Computed values

| compound | space group | method | remark | result |
|---|---|---|---|---|
| AlSb(110) with a HgIn(01-12) overlayer | - | r2SCAN+rVV10 with HSE06 band edges | this method failed a lab check: a barrier's change between two metals on one substrate | n-SBH 1.06 eV; p-SBH 0.497 eV |
| Ni-Cu-Al compound NiCuAl3 | P2/m, no. 10 | r2SCAN | - | average volume per atom 14.0 Å³/atom |
| La3S4Br | Pnma, no. 62 | r2SCAN+rVV10 | - | net magnetization 0.00 μB/atom |
| Fm-3m SrF2(111) on C2/m Y2Si2O7(110) | - | r2SCAN+rVV10 | - | work per unit area to separate the interface into two free surfaces 1.02 J/m2; shortest nearest-neighbor distance across the interface 2.22 Å; potential step due to the interface dipole -0.570 eV |
| Pm-3m HfRu(100) on P4/nmm WO3(001) | - | r2SCAN+rVV10 | - | shortest nearest-neighbor distance across the interface 1.97 Å; potential step due to the interface dipole -1.94 eV |
| Pt(110) grown on PbZrO3(100) | - | r2SCAN+rVV10 | this method failed a lab check: work of separation | work per unit area to separate the interface into two free surfaces 1.32 J/m2 |
| Ru-Zn-Al compound Ru2ZnAl | Fm-3m, no. 225 | r2SCAN | the magnetic order is undecided | largest atom-resolved magnetic moment 0.55 μB; net magnetization 0.25 T; absolute spin polarisation at the Fermi level 31 %; energy gain of the FM state over the most stable alternative spin configuration 1 meV per magnetic atom |
| β-(Al0.125Ga0.875)2O3/β-Al1.25In0.5Ga0.25O3 heterojunction grown on β-(Al0.125Ga0.875)2O3(−201) | - | a dielectric-dependent hybrid + SOC | - | barrier height for electrons going from β-(Al0.125Ga0.875)2O3 to β-Al1.25In0.5Ga0.25O3 0.417 eV; calculated energy gap of β-(Al0.125Ga0.875)2O3 5.31 eV; calculated energy gap of β-Al1.25In0.5Ga0.25O3 5.58 eV |
| Li2Te(111) grown on SnSe(100) [Pnma] | - | r2SCAN+rVV10 | - | work per unit area to separate the interface into two free surfaces 0.366 J/m2; shortest nearest-neighbor distance across the interface 2.77 Å; potential step due to the interface dipole -0.295 eV |
| RbLuO2(0001) grown on KLuS2(10-14), fit 4 | - | r2SCAN+rVV10 | - | work per unit area to separate the interface into two free surfaces 0.176 J/m2; shortest nearest-neighbor distance across the interface 3.58 Å; potential step due to the interface dipole -0.860 eV |
| Fe-Co-Al compound Fe5Co4Al | P4/mmm, no. 123 | r2SCAN | - | net magnetization 2.00 μB/atom |
| Tl2Ge2O7 | C2/m, no. 12 | derived from HSE06 and from an estimate of the branch point (r2SCAN) | - | shifted CNL position E_CNL − EC 1.200 eV |